DFT results

[a collision-limit estimate on PBE0-D3(BJ) with Lindemann falloff] the gas-phase reaction Al(CH3)2I → Al(CH3)I + CH3 (remark: not checked against measurements): log k upper limit (base 10, k in s⁻¹) at 300 °C and 100 Pa N2 = -11.6
[HSE06-D3(BJ)//r2SCAN+rVV10] OH-functionalized amorphous SiO2 at 4.1 OH/nm², etch step (*O)3Si(OH) + H2O(g) → (*O)2Si(OH)2 + *OH (H2O breaking the Si-O back bond, with a neighbouring group of the surface as the proton's relay), initial coordination shell of the reacting Si: 4 O at 1.59, 1.62, 1.64 and 1.65 Å, scissile bond 1.65 Å, supercell area 1.45 nm² (remark: not checked against measurements; one patch of a glass that a learned potential made; one site of one small amorphous model; the surface is metastable, as it has a lower form): reactant adsorption energy (negative if bound) = -0.66 eV, reaction energy from separated reactants to product = -0.72 eV, energy change on forming the product from the separated reactants at the most favourable site identified = -1.27 eV
[r²SCAN] amorphous oxide of In and Zn in the atomic ratio 1:1, In atom (bonded to 5 O; to 6 O without the defect; 2.52 Å from the defect) at an O vacancy (charge +2; the missing O was bonded to 2 In and 2 Zn; nearest metals Zn at 2.1 Å, In at 2.3 Å, In at 2.5 Å, Zn at 3.0 Å and Zn at 3.1 Å) (remark: not checked against measurements; a learned potential made the glass; without the cell's charged background, about 0.2 eV higher per unit of positive charge; with the core hole its sign may differ): initial-state chemical shift of the In 1s binding energy from its mean in the defect-free film = 0.31 eV, initial-state contribution to the In 1s binding energy shift, referenced to the same atom with no defect present = 0.18 eV
[r2SCAN+rVV10] fully passivated Si(100)-2×1 with one NH2 on each dimer atom along one side of the row and one H on each along the other, band of the Si-H stretch of SiH bonded to three Si (4 modes per cell), A_cell = 1.2 nm²: harmonic band position averaged over modes with intensities as weights = 2127 cm^-1, anharmonic frequency (Morse estimate) = 2045 cm^-1, harmonic freq. (deuterated, H → D) = 1530 cm^-1
[r2SCAN+rVV10] zero-bias (short-circuit) capacitor with Mo(110) contacts on both sides of a P21/c ZrO2(001) layer, 8 cation planes thick, clamped to the polar phase's lattice, twofold axis a along the polar phase's long axis, bcc Mo strained to fit the film, abrupt single-domain model, at the narrower of its two interfaces (remark: not checked against measurements): distance between the film's outermost cation plane and the first electrode plane = 2.74 Å, electrode rumpling (first atomic layer) = 0.52 Å, electrode Bader charge (half nearest the interface) = 1.62 e/nm², average net charge on the film's outermost oxygen atoms from Bader analysis = -1.28 e, greatest out-of-plane protrusion of the film's O atoms past its interfacial cation layer = 1.31 Å
[PBE0-D3(BJ)/SMD//B3LYP-D4 with no outer waters and a literature proton hydration energy] cathodic half-reaction converting [Ir(OH)3(H2O)3]⁺ to neutral [Ir(OH)3(H2O)3] in aqueous media (remark: the same calculation in ωB97M-V/SMD missed its lab check; the method's mean absolute error on like measurements is 0.38 V): E⁰ vs. standard hydrogen electrode = 0.41 V
[rev-vdW-DF2//r2SCAN+rVV10] initially bare Cu(110), after adsorbing 1.4 Cl per nm², reaction HCl(g) → Cl(surface) + 1/2 H2(g), 0.72 nm² cell (remark: r2SCAN+rVV10 missed its lab check): mean energy change of the reaction on going from zero to this coverage = -1.32 eV
[GGA-PBEsol] HfO2 in the orthorhombic Pbcn structure with 6.25% Al and 6.25% Nb substitution on the cation sublattice, 0 GPa, Hf28Al2Nb2O64 quasirandom supercell, single configuration (remark: not checked against measurements): energy above the polar orthorhombic phase (Pca2_1) = 28.1 meV per formula unit
[HSE06+rVV10 on r2SCAN+rVV10 geometries] one Na atom on free-standing monolayer 1H-MoSe2 with one Mo vacancy, where it lands, in a periodic sheet of 80 atoms: ε_HOMO relative to E_vac on the atom's side = -4.94 eV, LUMO energy relative to the vacuum level on the atom's side = -4.20 eV
[r²SCAN] monoclinic gallium oxide, C on the O site (CO), at the O site with 3 Ga neighbors (average distance 1.91 Å), spin moment 1 μB in the +3 charge state and 0 μB in the +2 charge state, with the +3 charge state in a metastable structure (remark: it has rearranged away from the named sites; one charge is never the lowest (negative U); such energies were too low in their lab check): Eem for electron capture at q = +3 (vertical, if radiative) = 0.86 eV
[rev-vdW-DF2 on r2SCAN+rVV10 geometries] non-crystalline SiOₓ of composition x = 1.5 (Si44O66 cell), reaction Si-O + HF → Si-F + H-O of one molecule with one Si-O bond, for one representative 1.64 Å Si–O bond, attacked Si coordinated by 4 O, leaving O by 2 Si, Si–O–Si angle 124° (remark: not checked against measurements; the glass is a bond-switching model): ΔE(free molecule + empty glass → pre-reaction complex) = -0.46 eV
[r²SCAN] antipolar Pbca phase of ZrO2 with Sc substituted on 6.25% of the cation sites and 1.56% of the O sites vacant for charge compensation, lattice-matched to the polar phase's (111) plane under +3% biaxial strain, own minimum-energy orientation, cation disorder from a single Zr30Sc2O63 SQS (remark: not checked against measurements; the polar phase is strongly distorted): relative energy with respect to the ferroelectric Pca2_1 film = 12.4 meV per formula unit